DFT results

## Cs3LiMg2Cl8 (space group P-3m1, #164)
r2SCAN + SOC results
spin-orbit-induced spin splitting in the valence band: 0.00 meV
VB spin-splitting coefficient α: 0.00 eV Å
SOC-induced conduction-band spin splitting: 0.00 meV
conduction-band spin-splitting coefficient α: 0.00 eV Å

## Na2SiN2 (space group Ibam, #72)
r2SCAN + SOC results
spin-orbit-induced spin splitting in the valence band: 0.00 meV
VB spin-splitting coefficient α: 0.00 eV Å
SOC-induced conduction-band spin splitting: 0.00 meV
conduction-band spin-splitting coefficient α: 0.00 eV Å

## Y2BiGaS6 (space group P21/m, #11)
r2SCAN + SOC results
spin-orbit-induced spin splitting in the valence band: 0.00 meV
VB spin-splitting coefficient α: 0.00 eV Å
SOC-induced conduction-band spin splitting: 0.00 meV
conduction-band spin-splitting coefficient α: 0.00 eV Å

## C7H2Br2FN (space group P21/c, #14)
r2SCAN + SOC results
spin-orbit-induced spin splitting in the valence band: 0.00 meV
VB spin-splitting coefficient α: 0.00 eV Å
SOC-induced conduction-band spin splitting: 0.00 meV
conduction-band spin-splitting coefficient α: 0.00 eV Å

## Na3Sr2TaO6 (space group C2/m, #12)
r2SCAN + SOC results
spin-orbit-induced spin splitting in the valence band: 0.00 meV
VB spin-splitting coefficient α: 0.00 eV Å
SOC-induced conduction-band spin splitting: 0.00 meV
conduction-band spin-splitting coefficient α: 0.00 eV Å

## Cd(NH3)2S (space group C2/c, #15)
r2SCAN + SOC results
spin-orbit-induced spin splitting in the valence band: 0.00 meV
VB spin-splitting coefficient α: 0.00 eV Å
SOC-induced conduction-band spin splitting: 0.00 meV
conduction-band spin-splitting coefficient α: 0.00 eV Å

## Sr4N2HI (space group R-3m, #166)
r2SCAN + SOC results
spin-orbit-induced spin splitting in the valence band: 0.00 meV
VB spin-splitting coefficient α: 0.00 eV Å
SOC-induced conduction-band spin splitting: 0.00 meV
conduction-band spin-splitting coefficient α: 0.00 eV Å

## C24H12F8I2N6O2 (space group P-1, #2)
r2SCAN + SOC results
spin-orbit-induced spin splitting in the valence band: 0.00 meV
VB spin-splitting coefficient α: 0.00 eV Å
SOC-induced conduction-band spin splitting: 0.00 meV
conduction-band spin-splitting coefficient α: 0.00 eV Å